formula; space group; system; theory; remark; result
aluminum monosulfide (AlS); R3m; -; r²SCAN+rVV10; -; magnetization M 0.00 Bohr magnetons per atom
cryolite-type sodium hexafluorochromate(III); -; -; harmonic phonons (r²SCAN+U, with PBEsol+U's Born charges); -; "r2SCAN+U frequency of the lowest zone-center optical mode (imaginary reported as negative) 76 1/cm; r2SCAN+U maximum zone-center phonon frequency without the nonanalytic correction 560 1/cm; wavenumber of the softest cell-doubling mode from r²SCAN+U (negative when imaginary) 45 1/cm; frequency of the most unstable phonon mode from r²SCAN+U (negative, or 0 if all modes are stable) 0 1/cm; maximum phonon frequency ω_max calculated with r²SCAN+U 614 1/cm; average phonon frequency (r2SCAN+U) 266 1/cm"
delafossite CuFeO2; R-3m; temperature: 300; Boltzmann equation in PET-OMat, on a structure that the potential relaxed and DFT didn't; -; "average fractional linewidth Γ/ω at room temperature from the phonon BTE with an ML potential 4.63 %; relative coherence contribution to the lattice thermal conductivity at room temperature (BTE, machine-learned potential) 0.95 %; fractional four-phonon scattering rate Γ_4/Γ_tot of heat-carrying phonons at room temperature from the Boltzmann transport equation (BTE) using an ML interatomic potential 18.1 %; phonon mean free path at 50% cumulative lattice thermal conductivity at room temperature (BTE, machine-learning potential) 37.9 nm"
In2 Sn2 Sr1; P3̄m1; -; r²SCAN+rVV10, for the best-conducting or the mean polarisation; above a zero of ε1 at 0.72 eV that is too damped to count; ħω_p of the lowest plasmon (most conductive polarisation or polarisation average) 11.75 eV
O1 Sr1 Te1 Zn1; Cmcm; -; r²SCAN; -; K_0 48 GPa
As4 Os1; C2/m; -; r²SCAN; -; magnetization M 0.00 Bohr magnetons per atom
uklonskovite (NaMg(SO₄)F·2H₂O); -; (001) slab; r²SCAN; -; surface energy 0.29 J/m2
YNi2Ge2; I4/mmm; -; r²SCAN+rVV10; -; "density 7.42 g/cc; formation energy ΔE_cp relative to the most competing phases -42 meV atom⁻¹; E_coh 5.19 eV atom⁻¹; D(E_F) 0.61 per eV per atom"